According to OFR2, a neutral oxygen monovacancy (4-fold site) in iron bismuth oxide (FeBiO₄) (space group Cmmm, #65) (24-atom supercell) has an electronic density of states near the Fermi level (within about 0.4 eV) of 0.255 states/eV per atom, a degree of spin polarisation around EF of 0.85 % and a highest spin magnetic moment among all atomic sites of 3.921 Bohr magnetons.

According to rSCAN, cobalt zinc tin silicide (Co₂Zn₂SnSi) (space group Amm2, #38) has an electronic density of states near the Fermi level (within about 0.4 eV) of 0.563 states/eV per atom.

According to MS-B86bl, a sulfur dopant on a carbon site in Ta₂GaC MAX phase (sublattice concentration 1/8) has an electronic density of states near the Fermi level (within about 0.4 eV) of 0.398 states/eV per atom.

At the DFT (r2SCAN) level, the Mg-Rh-Ni-In compound MgRhNiIn (space group F4̄3m, #216) shows an electronic density of states near the Fermi level (within about 0.4 eV) of 0.417 states/eV per atom.

According to DFT (r2SCAN), a neutral barium monovacancy in Ba-Ga-Bi compound Ba₂GaBi₅ (space group I4mm, #107) (32-atom supercell) has an electronic density of states near the Fermi level (within about 0.4 eV) of 0.490 states/eV per atom.

At the DFT (LDA) level, ScNbFeGe2 (space group C2/m) (remark: doubtful: the average over energy may be far from the value at the Fermi level itself, and can even change the other way) shows an electronic density of states near the Fermi level (within about 0.4 eV) of 0.736 states/eV per atom.

According to HISS, a neutral calcium monovacancy (7-fold site) in Ca-Al compound Ca₅Al₄ (space group C2/m, #12) (36-atom supercell) has an electronic density of states near the Fermi level (within about 0.4 eV) of 0.540 states/eV per atom.

According to DFT (LDA), a tin dopant on an arsenic site in Cu₃AsS₂Se₂ (space group Fmm2, #42) (sublattice concentration 1/4) has an electronic density of states near the Fermi level (within about 0.4 eV) of 0.379 states/eV per atom.